transition-state theory on PBEsol with r2SCAN+rVV10's prefactor gives a single Ta atom adsorbed on Cu(100) (remark: the same calculation in r2SCAN+rVV10 missed its lab check on barriers; functionals disagree on its spin; the prefactor is assumed, and may be tenfold off) a site-exchange rate per path with a top-layer atom, 25 °C of 600 s⁻¹, a site-exchange rate per path with a top-layer atom, 100 °C of 51000 s⁻¹, a site-exchange rate per path with a top-layer atom, 250 °C of 8.1e+06 s⁻¹ and a site-exchange rate per path with a top-layer atom, 400 °C of 1.3e+08 s⁻¹.